Calculated properties

ωB97M-V/C-PCM//B3LYP-D4 gives the aqueous cleavage of the Si-O bond of Si(C(CH3)3)(CH3)2-OSiH3 (a cluster model of a silylated oxide or low-k film) by HF with H3O⁺ (microsolvated by 3 additional H2O, c(preassociated etchant) = 1 mol/L, direct path without an adduct) (remark: this method missed its lab check) a Gibbs energy of the reactant complex relative to the separated reactants (25 °C) of 25.3 kJ/mol, a Gibbs energy of the transition state relative to the separated reactants (Si-F forms, Si-O breaks and 3 H transfers, 25 °C) of 102.8 kJ/mol and a Gibbs energy of the product complex relative to the separated reactants (25 °C) of 10.5 kJ/mol.
DLPNO-CCSD(T)/CBS//B3LYP-D4 plus ωB97M-V/SMD solvation gives aqueous acid attack by H₃O⁺ on cluster-modeled InP (In(OH)₂(H₂O)-PH₂) with hydrolytic In-P bond rupture (hydrolysis reaction, 2 additional explicit waters, etchant concentration 1 mol/L) (remark: this method missed its lab check; includes the metal's uptake of water; the metal may hold too few waters) a Gibbs energy of the reactant complex relative to the separated reactants (25 °C) of -45.7 kJ/mol, a Gibbs energy of the first transition state relative to the separated reactants (3 H transfers, 25 °C) of 43.6 kJ/mol, a Gibbs energy of the intermediate relative to the separated reactants (with the bond whole and no new group other than water on the metal, 25 °C) of -17.8 kJ/mol, a Gibbs energy of the second transition state relative to the separated reactants (In-P breaks, 25 °C) of -6.1 kJ/mol and a Gibbs energy of the product complex relative to the separated reactants (25 °C) of -25.1 kJ/mol.